Calculated properties

Within r2SCAN, NbFe3Ni12 in P4/mmm is found to have an energy of the cheapest swap of two unlike atoms of 0.56 eV.

CrTi2O5 in P-1 was studied in r²SCAN+U, where its bulk modulus equals 204 GPa.

Within the study of adsorption in HSE06+D4 (starting from r²SCAN's structures), the (1 1 2) surface plane of ThAuAl2 in Cmcm is found to have an adsorption energy of COOH by HSE06+D4 of -2.42 eV, an adsorption energy of HCOO by HSE06+D4 of -3.74 eV and an adsorption energy of COOH less that of HCOO by HSE06+D4 of 1.317 eV.

Measurements on CaO (Fm-3m) find an electron affinity of 1 eV. Within r²SCAN+rVV10, the (100) surface of rock-salt CaO in Fm-3m is found to have a semilocal ionisation energy of 4.42 eV and a semilocal electron affinity of 0.26 eV.

CaSnGeO5 in C2/c was studied in HSE06, where its theoretical band gap equals 4.50 eV.

Measurements on ZnGa2Se4 (I-4) find a band gap of 2.2 eV (defect chalcopyrite, 298 K, approximate) and a density of 5.21 g/cm³ (defect chalcopyrite, structure type marked uncertain). defect chalcopyrite ZnGa2Se4 in I-4 was studied in HSE06, where its theoretical least direct gap equals 2.49 eV, its density equals 5.04 g/cm³ and its energy above competing phases equals -26 meV/atom.

The (01-12) surface plane of ilmenite-type magnesium metastannate was studied in the study of adsorption in HSE06+D4 (starting from r²SCAN+rVV10's structures), where its adsorption energy of H by HSE06+D4 equals -0.77 eV.

Within r2SCAN, the (1 0 0) surface plane of CaZn15Be16Te32 in I-4m2 (remark: perhaps lowered by a distortion) is found to have a surface energy of 0.46 J/m².